Simulation summary

Compound  System  Method  Remark  Energy change on moving the solute from its most stable site in bulk W to this site (negative if bound) [eV]
interstitial-O-containing asymmetric Σ27 GB in bcc W, planes (1 -4 1)/(-11 -4 5), misorientation angle 35.4°  MLFF-screened site, rank 46 out of 88 counting from the most stable, areal solute concentration 0.78 atoms/nm²  RPBE  not checked against measurements; it moved off that site as it relaxed  -2.06